We ran r2SCAN on the (101) surface plane of magnesium beryllium sulfide (MgBeS2) (space group I-42d, #122) and found that its surface energy is 0.78 J/m2.
When the Ni-Pt compound NiPt2 (space group P-3m1, #164) is calculated with r2SCAN, the formation energy is -0.10 eV/atom.
When Ca3MgCdSb2Te2 (space group R3m) is calculated with r2SCAN+rVV10, the volume is 30.0 Å³/atom.
We ran r2SCAN on Al2AsP (space group Pmc21) and found that its formation energy is -0.68 eV/atom.